DFT results

Calculations on the (100) surface of Ti3NbN4 in Pm-3m (ending in Ti2N2 over TiNbN2) with r2SCAN yield a work function of 2.90 eV.
Calculations on a (111)-oriented CoGa3 surface in No. 136 (terminated by 2 Ga over Co) with r2SCAN yield a work function of 4.60 eV.
Calculations on a (011)-oriented LaCo5 surface in No. 74 (terminated by half a plane of La over Co) with r2SCAN yield a work function of 3.16 eV.
Calculations on a (110)-oriented filled skutterudite CeRu4P12 surface (terminated by P over 2 P) with r2SCAN yield a work function of 4.62 eV.
Calculations on a (100)-oriented CeCoIn5 surface in No. 123 (terminated by 3 In over CeCoIn2) with r2SCAN yield a work function of 4.32 eV.
Calculations on the (001) surface of TbRh2B2C in I4/mmm (ending in B over 2 Rh) with r2SCAN yield a work function of 5.57 eV.
Calculations on a (100)-oriented LaRhSi3 surface in No. 107 (terminated by LaRhSi3 over LaRhSi3) with r2SCAN yield a work function of 3.85 eV.
Calculations on a (103)-oriented ScRuSn surface in No. 139 (terminated by Sc over Ru) with r2SCAN yield a work function of 3.30 eV.
Calculations on a (001)-oriented BaAu2Al surface in No. 62 (terminated by Au over Al) with r2SCAN yield a work function of 3.08 eV.
With r2SCAN, we obtain for a (10-10)-oriented ThCoGa surface in No. 189 (terminated by Th over Co) a work function of 2.92 eV.
Calculations on a (001)-oriented NiTiVS4 surface in No. 74 (terminated by Ti2S4 over Ni) with r2SCAN yield a work function of 5.27 eV.
Calculations on a (0001)-oriented Y5In3 surface in No. 193 (terminated by 2 Y over Y3In3) with r2SCAN yield a work function of 2.48 eV.
With r2SCAN, we obtain for a (001)-oriented Ni4GeSi3 surface in No. 11 (terminated by Si over Ni, Ni, Si and Si) a work function of 4.50 eV.
With r2SCAN, we obtain for a (0001)-oriented YV6Sn6 surface in No. 191 (terminated by 2 Sn over Sn) a work function of 4.68 eV.
Calculations on a (111)-oriented NiCo5S8 surface in No. 216 (terminated by Co over Ni) with r2SCAN yield a work function of 4.11 eV.
With r2SCAN, we obtain for a (100)-oriented BaMg3Ge2 surface in No. 12 (terminated by Mg over Ge, Mg and Ba) a work function of 3.54 eV.